We ran a mean-field microkinetic model on optB88-vdW//rev-vdW-DF2 (worse than guessing on published processes) on thermally driven ALD of TiSi2 on the silicon-terminated (021) plane of its C49 polymorph (cell edges b > c > a), dosing TiBr4 and then SiH2Cl2 (doses: 10 Pa for 2 s then 100 Pa for 10 s, with 5 s purges) (remark: this model missed its lab check; no growth of TiSi2, with solid TiCl3 favoured; that may be false, as this functional puts deposition too far uphill; not yet steady) and found that its net GPC (Si, 100 °C) is 0.0069 atoms/nm², its net GPC (Ti, 100 °C) is 0.00 atoms/nm², its net GPC (Si, 200 °C) is -0.0066 atoms/nm² and its net GPC (Ti, 200 °C) is 0.00 atoms/nm².

We ran a mean-field microkinetic model on rev-vdW-DF2 (worse than guessing on published processes) on thermal ALD of WSi2 on Si-terminated tetragonal WSi2(112) from W(C6H6)2, then SiHCl3, then H2 (doses: 10 Pa for 2 s then 100 Pa for 10 s then 100 Pa for 10 s, with 5 s purges) (remark: this model missed its lab check; the model has no sink for the precursor's carbon, so any that stays limits growth; some by-products' volatility is assumed; no growth of WSi2, with solid SiC favoured; that may be false, as this functional puts deposition too far uphill; the lack of growth may be false, as a ligand can't leave in the model) and found that its net GPC (Si, 100 °C) is 0.00 atoms/nm², its net GPC (W, 100 °C) is 0.00 atoms/nm², its net GPC (Si, 200 °C) is 0.00 atoms/nm² and its net GPC (W, 200 °C) is 0.00 atoms/nm².

We ran a mean-field microkinetic model on rev-vdW-DF2 (worse than guessing on published processes) on Ta(N(CH3)2)5/Si2Cl6/H2 thermal ALD of TaSi2 on Si-terminated TaSi2(10-12) (doses: 10 Pa for 2 s then 100 Pa for 10 s then 100 Pa for 10 s, with 5 s purges) (remark: this model missed its lab check; the model has no sink for the precursor's carbon, so any that stays limits growth; saturation is unsure, as dense layers rebuild the surface; no growth of TaSi2, with solid C favoured; that may be false, as this functional puts deposition too far uphill) and found that its net GPC (Si, 200 °C) is 0.00 atoms/nm², its net GPC (Ta, 200 °C) is 0.00 atoms/nm², its net GPC (Si, 300 °C) is 0.00 atoms/nm² and its net GPC (Ta, 300 °C) is 0.00 atoms/nm².